Computed values

Task: estimate the r2SCAN result for a (001)-oriented surface of PrRu2P2 (I4/mmm, no. 139) (top layer half a plane of Pr, then P).
Answer: mean tensile surface stress (τ_11 + τ_22)/2 0.5 N/m